Simulation summary

The reaction Mo(CO)6 → MoC6O6(NH2)* (in which the surface's Si-N bond parts, with what it took from the surface in brackets) at a full inhibitor layer of acetic acid (bound by AcOH + NH2* → C2H3O2* + NH3; 4.3 per nm²) on amorphous Si3N4 with 4.3×10¹⁴ cm⁻² NH2 and 4.3×10¹⁴ cm⁻² NH (in-plane cell area 1.16 nm², pressure of the gas 10 Pa) was studied in transition-state theory on ωB97M-V//r2SCAN+rVV10 (remark: not checked against measurements; its edge-sharing tetrahedra may be unusually reactive; one patch of a glass that a learned potential made; the slab has a lower form; with estimated vibrations), where its log10 of the net rate per site in s⁻¹, ignoring competing reactions (150 °C) equals -14.9, its log10 of the net rate per site in s⁻¹, ignoring competing reactions (250 °C) equals -12.1 and its log10 of the net rate per site in s⁻¹, ignoring competing reactions (350 °C) equals -10.3.

The reaction SiMe3(NMe2) → SiMe3* + NMe2* (SiMe3(NMe2) = (dimethylamino)trimethylsilane) on pristine amorphous Al2O3 (in-plane cell area 1.11 nm², pressure of the gas 10 Pa) was studied in transition-state theory on HSE06-D3(BJ)//r2SCAN+rVV10 (remark: r2SCAN+rVV10 missed its lab check on sticking probabilities; one patch of a glass that a learned potential made; the product can fall back, so it assumes a further step that takes 1 s), where its log10 of the net rate per site in s⁻¹, ignoring competing reactions (150 °C) equals 4.3, its log10 of the net rate per site in s⁻¹, ignoring competing reactions (250 °C) equals 4.1, its log10 of the net rate per site in s⁻¹, ignoring competing reactions (350 °C) equals 3.6 and its log10 of the net rate per site in s⁻¹, ignoring competing reactions (450 °C) equals 1.5.

The reaction [C4H9O3P]H* + RuCp2 → [C4H9O3P]Ru(C5H5)* + CpH (RuCp2 = bis(cyclopentadienyl)ruthenium) at a full inhibitor layer of butylphosphonic acid (bound by BuPO3H2 → PC4H10O3* + ½ H2; 5.6 per nm²), less one molecule per cell, on bare TiN(100) (1.78 nm² cell, gas at 10 Pa) was studied in transition-state theory on optB88-vdW//r2SCAN+rVV10 (remark: not checked against measurements; with estimated vibrations), where its log10 of the net rate per site in s⁻¹, ignoring competing reactions (150 °C) equals -22.7, its log10 of the net rate per site in s⁻¹, ignoring competing reactions (250 °C) equals -18.3 and its log10 of the net rate per site in s⁻¹, ignoring competing reactions (350 °C) equals -15.3.

Within transition-state theory on HSE06-D3(BJ)//r2SCAN+rVV10, the reaction [C5H9O2]* + HfCp(NMe2)3 → NMe2* + [C5H9O2]Hf(C5H5)(NMe2)2 (HfCp(NMe2)3 = (cyclopentadienyl)tris(dimethylamido)hafnium) at a full inhibitor layer of pivalic acid (bound by tBuCOOH + OH* → C5H9O2* + H2O; 2.8 per nm²), less one molecule per cell, on amorphous SiO2 with 4.1 OH per nm² (1.45 nm² cell, gas at 10 Pa) (remark: not checked against measurements; from a constrained structure, not a true saddle; one patch of a glass that a learned potential made; the slab has a lower form; with estimated vibrations) is found to have a log10 of the net rate per site in s⁻¹, ignoring competing reactions (150 °C) of -17.0, a log10 of the net rate per site in s⁻¹, ignoring competing reactions (250 °C) of -14.7 and a log10 of the net rate per site in s⁻¹, ignoring competing reactions (350 °C) of -13.1.

The reaction MoO2Cl2 → MoO2Cl* + Cl* on bare Ru(10-10) (0.92 nm² cell, gas at 10 Pa) was studied in transition-state theory on r2SCAN+rVV10 (remark: this method missed its lab check on sticking probabilities; no saddle was found; r2SCAN+rVV10's magnetism here may be an artefact; the path is probably at a poor site; the product can fall back, so it assumes a further step that takes 1 s), where its log10 of the net rate per site in s⁻¹, ignoring competing reactions (150 °C) equals -3.6, its log10 of the net rate per site in s⁻¹, ignoring competing reactions (250 °C) equals -2.9, its log10 of the net rate per site in s⁻¹, ignoring competing reactions (350 °C) equals -2.4 and its log10 of the net rate per site in s⁻¹, ignoring competing reactions (450 °C) equals -2.0.

Within transition-state theory on rev-vdW-DF2//r2SCAN+rVV10, the reaction BuSH → SH* + C4H9* (BuSH = butanethiol) on Cu(110) (clean surface) (in-plane cell area 1.08 nm², pressure of the gas 10 Pa) (remark: this method missed its lab check on sticking probabilities; the product can fall back, so it assumes a further step that takes 1 s; with estimated vibrations) is found to have a log10 of the net rate per site in s⁻¹, ignoring competing reactions (150 °C) of -0.3, a log10 of the net rate per site in s⁻¹, ignoring competing reactions (250 °C) of -0.3, a log10 of the net rate per site in s⁻¹, ignoring competing reactions (350 °C) of -1.1 and a log10 of the net rate per site in s⁻¹, ignoring competing reactions (450 °C) of -2.7.

Within transition-state theory on r2SCAN+rVV10, the reaction [C2H5S]* + HfCp(NMe2)3 → NMe2* + [C2H5S]Hf(C5H5)(NMe2)2 (HfCp(NMe2)3 = (cyclopentadienyl)tris(dimethylamido)hafnium) at a full inhibitor layer of ethanethiol (bound by EtSH + OH* → C2H5S* + H2O; 3.3 per nm²) on a-HfO2 (6.7 OH/nm²) (in-plane cell area 1.19 nm², pressure of the gas 10 Pa) (remark: not checked against measurements; an unconfirmed saddle; one patch of a glass that a learned potential made; the separated products may be too high; with estimated vibrations) is found to have a log10 of the net rate per site in s⁻¹, ignoring competing reactions (150 °C) of -10.9, a log10 of the net rate per site in s⁻¹, ignoring competing reactions (250 °C) of -9.6 and a log10 of the net rate per site in s⁻¹, ignoring competing reactions (350 °C) of -8.8.

The reaction H2 → H* + H* (with one H going to the surface's O) on W(110) with a (2×1) array of threefold-coordinated O adatoms at a coverage of 0.5 ML (in-plane cell area 1.13 nm², pressure of the gas 10 Pa) was studied in transition-state theory on r2SCAN+rVV10 (remark: this method missed its lab check on barriers; a lower path may exist; the product can fall back, so it assumes a further step that takes 1 s; with estimated vibrations), where its log10 of the net rate per site in s⁻¹, ignoring competing reactions (150 °C) equals -8.7, its log10 of the net rate per site in s⁻¹, ignoring competing reactions (250 °C) equals -9.0, its log10 of the net rate per site in s⁻¹, ignoring competing reactions (350 °C) equals -9.3 and its log10 of the net rate per site in s⁻¹, ignoring competing reactions (450 °C) equals -9.5.